Within PET-OMat-S (machine-learned potential), a neutral Fe-on-Rh antisite (site 2 of 5) in VFeRh14 (P4/mmm) (32-atom cell, from the pure elements) is found to have a defect formation enthalpy ΔH_f of -0.19 eV. Within HISS, a neutral vacant Se site (Va(Se)) (site 1 of 3) in a sheet of ordered Hf0.75Ti0.25S1.25Se0.75 (supercell size: 36 atoms) (remark: doubtful) is found to have a calculated maximum bandgap in the neighbourhood of the Fermi energy of 1.590 eV, a calculated E_gap (HOMO-LUMO) of 1.590 eV and a total spin moment m_s of the cell of 2 μB. Within GGA-PBEsol, a (0001)-oriented surface of cesium tantalum bromide Cs2TaBr6 (P-3m1) (12.5 Å thick) is found to have a mean density of states in a window of roughly ±0.2 eV centred on E_F of 1.066 states/eV per atom. Within r2SCAN meta-GGA, a (100)-oriented film of intermetallic LaAg4Al2 (~10 Å thick, indexed on the ordered crystal's axes) (remark: doubtful) is found to have a mean density of states in a window of roughly ±0.2 eV centred on E_F of 0.496 states/eV per atom. Within HSE06 hybrid DFT, a sheet of Ge8S3Se3Te2 (Cm) (1 layer) (remark: doubtful) is found to have an E_vac − E_CBM of 3.33 eV. A (1 1 0)-oriented surface of ordered In0.5Ga0.5P (Pmc2_1) (10.3 Å thick) was studied in MGGAC, where its IP equals 5.76 eV. Within rSCAN, the (11-20) surface of ZnAl4As4Se (R3m) (8.0 Å film) (remark: doubtful: it includes the strain energy of another functional's geometry) is found to have a surface energy of 0.75 J m⁻². A neutral vanadium-on-Te antisite in Pt2VSe4Te2 (C2/m) (27-atom supercell, elemental reference states) was studied in optB88-vdW (remark: doubtful: it includes the strain energy of another functional's geometry), where its defect formation enthalpy ΔH_f equals 1.06 eV. Within HISS, a (1 1 0)-oriented surface of Rb2TeO2F4 (C2/m) (20.7 Å thick) is found to have a calculated band gap of 6.23 eV. Hf4CN (I4_1md) was studied in r2SCAN meta-GGA, where its volume per atom equals 15.8 Å3/atom. Within GGA-PBEsol, Hf incorporated on the Ca sublattice (Hf(Ca)) in intermetallic SrCa2Pt9 (C2/m) (1 out of 6) is found to have a substitutional energy of 0.53 eV. Ta incorporated on the Ti sublattice (Ta(Ti)) in intermetallic TiRhPdCu (Pmmm) (1 out of 8) was studied in MACE-MPA-0 (machine-learned potential), where its substitutional energy equals 0.78 eV. MgCuP (F-43m) was studied in r2SCAN+D4 (remark: doubtful: it includes the strain energy of another functional's geometry), where its formation enthalpy equals -0.46 eV per atom. Within r2SCAN+rVV10, the (110) surface of MnGa2O4 (C2/m) (8.6 Å film) (remark: not the ground state) is found to have an IP of 4.46 eV. Within ωB97X, a neutral S vacancy (site 4 of 5) in KCr3S5 (C2/m) (36-atom cell) (remark: not the ground state) is found to have a calculated E_gap (HOMO-LUMO) of 5.288 eV, a total spin moment m_s of the cell of 38 μB and a largest local magnetic moment (spin contribution) of 3.581 μB. A (0 1 0)-oriented surface of ordered Mg0.25Cd0.5Zn0.25O (C2/m) (7.9 Å thick) was studied in GGA-PBEsol, where its WF equals 4.80 eV. A (1 0 0)-oriented surface of calcium titanium iridium germanide CaTiIr2Ge (I-4m2) (8.1 Å thick) was studied in r2SCAN+D3(BJ)+SOC, where its mean density of states in a window of roughly ±0.2 eV centred on E_F equals 0.607 states/eV per atom. Within r2SCAN meta-GGA, MoVSi2Ge2 (Aem2) is found to have a theoretical density of 6.953 g/cm³, a mean nearest-neighbor separation of 2.598 Å, a unit-cell parameter a of 9.117 Å, a unit-cell edge length b of 4.566 Å, a unit-cell edge length c of 7.994 Å and a mean nearest-neighbour (NN) distance of germanium for a coordination number of 10 of 2.653 Å. Within HSE12s, Ti5AlPb2 (I4/mcm) is found to have a calculated band gap of 0.00 eV. Cr4InAlC2 (P-6m2) was studied in GGA-PBEsol, where its formation enthalpy equals -0.12 eV per atom. A (11-20)-oriented surface of cadmium tin chloride CdSnCl6 (R-3) (9.4 Å thick) was studied in DFT-LDA (remark: doubtful: it includes the strain energy of another functional's geometry), where its surface energy equals 0.33 J m⁻². Within r2SCAN meta-GGA, a neutral Ag-on-Al antisite (Ag(Al)) (site 4 of 4) in intermetallic AgCuAl4 (P3m1) (supercell size: 24 atoms) is found to have a mean density of states in a window of roughly ±0.4 eV centred on E_F of 0.308 states/eV per atom. A neutral vacant C site (Va(C)) in titanium aluminum carbide Ti2AlC (R-3m) (28-atom supercell, elemental reference states) was studied in PET-OMAD-S (machine-learned potential), where its defect formation enthalpy ΔH_f equals 3.03 eV. Within r2SCAN meta-GGA, intermetallic Fe12Pd3Pt (Im-3m) is found to have a volume per atom of 13.1 Å3/atom. Within MACE-MPA-0 (machine-learned potential), a (1 0 1)-oriented surface of intermetallic Ta5Mo4Ni (P4/mmm) (9.4 Å thick) is found to have a surface energy of 3.07 J m⁻². Within GGA-PBEsol, a neutral vacant O site (Va(O)) (site 2 of 8) in ordered Mg0.5Cd0.125Zn0.375O (P3m1) (supercell size: 48 atoms) is found to have a calculated maximum bandgap in the neighbourhood of the Fermi energy of 1.016 eV and a calculated E_gap (HOMO-LUMO) of 1.016 eV. In5N3P2 (R3m) was studied in vdW-DF-cx, where its mean density of states in a window of roughly ±0.4 eV centred on E_F equals 0.088 states/eV per atom. A neutral vacant S site (Va(S)) in a sheet of Ta2CS2 (supercell size: 35 atoms) was studied in GGA-PBEsol (remark: doubtful), where its WF equals 5.36 eV. Within DFT-LDA, the (010) surface of Ti3Ru (Immm) (8.9 Å film) is found to have a surface energy of 2.34 J m⁻². B substituting for C (next to 3 Ge and 1 Si) in Ge3SiC (Cm) (1 in 6) was studied in r2SCAN meta-GGA, where its substitutional energy equals -0.92 eV. Within WC, C incorporated on the N sublattice (C(N)) in AlGaNP (Pmc2_1) (1 out of 8) (remark: doubtful: it includes the strain energy of another functional's geometry) is found to have a substitutional energy of 2.68 eV. Within rev-vdW-DF2, a (1 0 0)-oriented surface of intermetallic SrIn2Bi (Pmmn) (9.7 Å thick) is found to have a mean density of states in a window of roughly ±0.2 eV centred on E_F of 0.361 states/eV per atom.